First-principles data

| crystal | space group | case | method | result | expt. |
|---|---|---|---|---|---|
| (001)-oriented InSb surface | Pa-3 | film 4.0 angstroms in thickness | r²SCAN | E_vac − E_CBM 3.70 eV | InSb (phase not stated): electron affinity = 4.59 eV (77 K) |
| InS | - | freestanding sheet | GGA-PBE | ionisation energy 6.37 eV | - |
| NbV3O10 | Pm | - | r²SCAN | ΔE_f -2.53 eV atom⁻¹ | - |
| YAlGe | Cmcm | - | r²SCAN | theoretical energy gap 0.00 eV | - |
| (110)-oriented rock salt TiN surface | - | film 5.9 angstroms in thickness | GGA-PBEsol | density of states within about 0.2 eV of the Fermi energy 0.490 states/eV per atom | - |
| VCoSi | I-4m2 | neutral V vacancy, under -1% of biaxial strain in the (001) plane (on the ordered crystal's own axes), 24-atom cell, from the pure elements | SevenNet-0 (machine-learned potential) | formation energy 1.45 eV | - |
| (100)-oriented PtNiSi2 surface | Pmn21 | film 5.3 angstroms in thickness | GGA-PBE | surface energy 1.53 J/m2 | - |
| HfSe2 | - | freestanding sheet | DFT-LDA | E_vac − E_CBM 5.14 eV | - |
| AlSb | F-43m | - | PET-OMat-S (machine-learned potential) | polycrystalline longitudinal sound velocity 4.618 km/s; transverse acoustic velocity v_T in polycrystalline form 2.636 km/s; Debye temperature Θ_D from the average sound velocity 280.0 K | longitudinal speed of sound = 4.85 km/s (298 K), transverse speed of sound = 2.84 km/s, Debye temperature = 292 K |
| (10-10)-oriented HfTi2C3 surface | P-3m1 | film 8.2 angstroms in thickness | revPBE | WF 3.51 eV | - |
| CdIn2Se2S2 | C2 | - | PBEsol+D3(BJ) | directionally averaged hole effective mass (harmonic mean) 0.328 m₀ | - |
| (010)-oriented ordered Mg0.5Zn0.5O surface | Cm | film 4.9 angstroms in thickness | DFT-LDA | ⟨d_NN⟩ 1.883 angstrom; height difference between the highest and lowest nuclei in the film 3.228 angstrom; closest atom–atom distance 1.835 angstrom | - |
| BaSnF4 | - | sheet | HSE06@PBE | E_vac − E_CBM 1.22 eV | - |
| ordered Hf0.5Zr0.5O2 | I41/a | Hf_i^{0}, 24-atom cell, chemical potentials of the pure elements | MACE-MPA-0 (machine-learned potential) | formation energy 3.79 eV | - |
| Cd2SeTe | Pmn21 | (100) surface, 4.4 Å film | r²SCAN | ionisation energy 5.97 eV | - |
| WS2 | P63/mmc | - | DFT-LDA | theoretical energy gap 0.66 eV | band gap = 1.4 eV (indirect, bulk) |